When gaseous ZnEt2 (name: diethylzinc (DEZ)) is calculated with ωB97M-V without VV10//ωB97X-D3(BJ) (remark: not checked against measurements), the α_iso (static, electronic) is 11.6 Å³.
When the reaction H2* + O* → OH* + H* on Mo(110) is calculated with rev-vdW-DF2 (remark: not checked against measurements), the Δ_rE for separately adsorbed species is 0.11 eV.
When C_O in monoclinic hafnia [P21/c, no. 14] (on O bonded to 4 Hf at 2.20 Å on average, magnetization 1 μB per cell at charge -1 and 0 μB per cell at charge -2) is calculated with hybrid DFT (HSE06) (remark: one charge is never the lowest (negative U)), the total mass-weighted distortion ΔQ (-1/-2) is 2.46 amu^½ Å and the largest atomic displacement between the -1 and -2 charge states is 0.10 Å.
We ran optB88-vdW//rev-vdW-DF2 on the reaction of adsorbed cyclo[C(CHC)CHCHCHCH] with adsorbed O to adsorbed cyclo[C(CHC)CCHCHCH] and OH on Ru(0001) (remark: the same calculation in rev-vdW-DF2 missed its lab check) and found that its ΔE‡ from the separately adsorbed reactants is 1.90 eV.